Formula, Functional, Remark, Result
monoclinic Al2O3(100)/orthorhombic BaTiO3(100) junction, r2SCAN+rVV10, -, work of separation 1.99 J/m²; shortest distance across 1.96 Å; interface dipole 0.568 eV
ZnTe(110)/SrBi2O4(100) junction, r2SCAN+rVV10, -, work of separation 0.306 J/m²; shortest distance across 2.05 Å; interface dipole 2.06 eV
Ta2B(101)/hexagonal La(0001) junction, r2SCAN+rVV10, -, work of separation 3.12 J/m²; shortest distance across 2.67 Å; contact potential 0.312 eV
SiC(110) (F-43m)/Sr2GeSe4(100) junction, r2SCAN+rVV10, -, work of separation 0.774 J/m²; shortest distance across 2.32 Å; interface dipole 1.71 eV
"Nb4AlC3(0001)/Au(111) junction, lattice match 2", r2SCAN+rVV10, -, work of separation 3.83 J/m²; shortest distance across 2.68 Å; contact potential -0.689 eV
I-42m V3S(110) on P21/c Pt5Se4(001), r2SCAN+rVV10, -, work of separation 2.16 J/m²; shortest distance across 2.50 Å; contact potential -1.80 eV
ScS(100)/Bi(01-12) junction, r2SCAN+rVV10, -, work of separation 0.686 J/m²; shortest distance across 3.09 Å; contact potential -1.32 eV
Fm-3m ZrO2(110) on P-4m2 InGaSb2(112) [zincblende (110)], r2SCAN+rVV10, -, work of separation 0.922 J/m²; shortest distance across 1.82 Å; interface dipole -1.46 eV
P63/mmc AuSn(10-11) on P4/nmm Ba2OTe(001), r2SCAN+rVV10, this method failed a lab check: work of separation, work of separation 0.760 J/m²
Ba3Nb2O8(01-12)/SrTiO3(100) junction, r2SCAN+rVV10, -, work of separation 1.26 J/m²; shortest distance across 1.91 Å; interface dipole -0.814 eV
TiGe2(111)/TiH2(101) junction, r2SCAN+rVV10, -, work of separation 1.58 J/m²; shortest distance across 2.16 Å; contact potential 0.349 eV
Cu(111) on CaMoO4(001) (scheelite structure), r2SCAN+rVV10, this method failed a lab check: a work of adhesion's change between two substrates, work of separation 0.560 J/m²; work of adhesion (at most twice the metal's surface energy) 0.559 J/m²; contact angle 134 degrees